rigid-ion Morse (force field) run on TiGe₂O₆ (C222, No. 21) (remark: doubtful: the cell and its end members may not have kept one structure) finished: E_mix (ref. TiO₂ and GeO₂, both P6222) = 0.885 meV atom⁻¹